Relaxed structures from a DFT study of the aqueous cleavage of the Ge-Si bond of Ge(OH)3-SiH3 (a cluster model of SiGe) by OH⁻ with N(CH3)4⁺; 3 further explicit waters, its parts already together

They can include metastable forms and fragments. Learned potentials proposed many of the starting structures.

The reactants' complex (4 C, 1 Ge, 25 H, 1 N, 7 O and 1 Si atoms, singlet), relaxed in B3LYP-D4 in a continuum of water:
39
pbc="F F F"
O -3.595 0.352 1.872
Ge -1.818 0.321 1.424
O -1.598 -1.236 0.673
O -1.59 1.688 0.256
Si -0.422 0.776 3.321
O 0.103 -2.801 1.956
C 3.642 0.571 -1.481
N 2.233 0.663 -0.979
C 1.853 -0.624 -0.311
C 2.124 1.788 0.007
C 1.306 0.92 -2.13
O -1.412 -1.467 -1.909
O -2.388 1.025 -2.327
O -3.605 -2.976 0.708
H -3.851 1.197 2.275
H -0.526 -2.194 1.459
H -1.916 1.471 -0.651
H 0.996 0.556 2.949
H -0.605 2.182 3.762
H -0.796 -0.141 4.426
H 0.967 -2.369 1.889
H 4.304 0.384 -0.627
H 3.702 -0.255 -2.199
H 3.901 1.52 -1.966
H 0.816 -0.547 0.034
H 1.948 -1.436 -1.04
H 2.527 -0.788 0.538
H 1.087 1.844 0.354
H 2.411 2.719 -0.496
H 2.799 1.582 0.846
H 1.39 0.086 -2.836
H 0.285 0.992 -1.743
H 1.603 1.861 -2.61
H -1.475 -1.387 -0.898
H -2.021 -2.183 -2.143
H -2.086 0.08 -2.27
H -3.352 0.978 -2.412
H -2.869 -2.294 0.731
H -4.071 -2.859 1.548

The products' complex (4 C, 1 Ge, 25 H, 1 N, 7 O and 1 Si atoms, singlet), relaxed in B3LYP-D4 in a continuum of water:
39
pbc="F F F"
O 1.183 0.108 0.708
Ge 1.09 1.707 1.332
O 2.158 1.964 2.771
O -0.5 2.3 1.88
Si 3.88 -1.938 2.204
O 1.5 2.989 0.132
C -2.937 -0.013 -2.954
N -1.829 0.061 -1.947
C -0.875 1.153 -2.333
C -2.401 0.354 -0.593
C -1.099 -1.248 -1.907
O -0.341 -1.661 1.838
O -1.9 0.221 3.02
O 2.564 -0.28 -1.501
H 4.054 -0.543 2.676
H 2.935 1.384 2.735
H -1.03 1.579 2.305
H 2.556 -2.449 2.634
H 4.948 -2.786 2.792
H 3.981 -1.98 0.725
H 2.264 2.732 -0.408
H -3.624 -0.813 -2.657
H -3.457 0.952 -2.969
H -2.501 -0.228 -3.937
H -1.424 2.101 -2.359
H -0.075 1.195 -1.586
H -0.463 0.92 -3.322
H -3.092 -0.454 -0.325
H -2.931 1.312 -0.639
H -1.578 0.408 0.126
H -0.295 -1.174 -1.168
H -0.687 -1.447 -2.903
H -1.81 -2.033 -1.623
H 0.214 -2.15 2.463
H 0.282 -0.989 1.399
H -1.384 -0.53 2.624
H -2.787 0.146 2.637
H 3.361 -0.749 -1.217
H 2.049 -0.122 -0.652

An intermediate (4 C, 1 Ge, 25 H, 1 N, 7 O and 1 Si atoms, singlet), relaxed in B3LYP-D4 in a continuum of water:
39
pbc="F F F"
O 0.248 -1.99 0.136
Ge 2.013 -1.51 0.294
O 1.743 -1.087 2.217
O 3.036 -2.934 0.834
Si 2.972 0.624 -0.27
O 0.948 -0.805 -3.489
C -0.738 1.618 1.348
N -1.662 1.59 0.168
C -0.864 1.404 -1.088
C -2.63 0.455 0.318
C -2.415 2.884 0.093
O -1.235 -2.058 -2.184
O 2.297 -2.055 -1.549
O -0.743 -1.7 2.897
H -0.232 -1.894 0.98
H 1.839 -0.138 2.386
H 3.096 -2.909 1.801
H 2.723 1.631 0.793
H 4.441 0.447 -0.417
H 2.426 1.133 -1.553
H 0.97 0.141 -3.282
H -1.336 1.752 2.256
H -0.194 0.668 1.387
H -0.038 2.453 1.222
H -0.332 0.45 -1.021
H -1.553 1.395 -1.94
H -0.155 2.236 -1.175
H -2.061 -0.479 0.375
H -3.206 0.609 1.237
H -3.292 0.446 -0.555
H -2.992 3.005 1.018
H -1.693 3.701 -0.017
H -3.086 2.846 -0.773
H -0.601 -1.592 -2.769
H -0.758 -2.062 -1.321
H 2.099 -2.995 -1.682
H 1.488 -1.236 -2.764
H -0.744 -2.573 3.315
H 0.224 -1.471 2.776

An intermediate (4 C, 1 Ge, 25 H, 1 N, 7 O and 1 Si atoms, singlet), relaxed in B3LYP-D4 in a continuum of water:
39
pbc="F F F"
O 1.962 -0.585 1.172
Ge 2.272 1.063 1.813
O 1.873 1.024 3.529
O 3.993 1.484 1.638
Si 1.88 2 -2.219
O 1.344 2.302 0.96
C -1.589 -0.547 -2.869
N -1.342 -1.095 -1.495
C -1.215 0.039 -0.522
C -2.489 -1.971 -1.093
C -0.076 -1.898 -1.498
O -0.199 -1.909 2.316
O -0.758 0.446 3.7
O -1.252 2.48 1.882
H 1.951 -0.605 0.2
H 0.905 0.819 3.671
H 4.583 0.809 2.012
H 2.963 2.793 -2.944
H 0.756 2.224 -3.225
H 2.294 0.612 -2.697
H 1.497 2.248 -0.065
H -1.674 -1.388 -3.568
H -2.52 0.031 -2.85
H -0.746 0.097 -3.145
H -2.141 0.625 -0.55
H -1.054 -0.374 0.478
H -0.361 0.66 -0.816
H -2.572 -2.791 -1.817
H -3.404 -1.368 -1.093
H -2.291 -2.365 -0.089
H 0.087 -2.292 -0.489
H 0.751 -1.24 -1.789
H -0.185 -2.717 -2.218
H 0.594 -1.514 1.886
H 0.152 -2.577 2.924
H -0.692 -0.41 3.217
H -1.058 1.107 3.032
H -0.359 2.449 1.461
H -1.881 2.335 1.161
